Simulation summary

compound, symmetry, theory, calculated band-gap energy [eV]
AlSbTeZn, #156, HSE, 1.51
AlCoLu, #38, r²SCAN, 0.00
BaSr2(AsO4)2, R-3m, r²SCAN, 4.98
O5TaW, #2, HSE, 1.25